Computed values

At the r²SCAN+rVV10 level, a Ru atom (bonded to 6 C, and to 4 Mo of the surface) of intact adsorbed RuCp2 on bare Mo(110) slab (coverage 0.89 per nm²) (remark: partly dissociated, with a bond stretched by over 18%) shows a smallest bond length d(Ru–C) of 2.23 Å, a max. Ru-C bond distance of 2.34 Å, a shortest adsorbate–surface Ru–Mo distance of 2.51 Å, a Ru-Mo bond length to surface (max) of 3.00 Å and a vertical distance above the highest heavy atom of the adsorbate-free surface of 2.0 Å.

At the r²SCAN+rVV10 level, a Ru atom (bonded to 8 C, and to W of the surface) of intact adsorbed RuCpEt(CO)2 on bare W(110) slab (coverage 0.88 per nm²) shows a smallest bond length d(Ru–C) of 2.06 Å, a max. Ru-C bond distance of 2.30 Å, a r(Ru_ads–W_surf) of 2.76 Å and a vertical distance above the highest heavy atom of the adsorbate-free surface of 2.4 Å.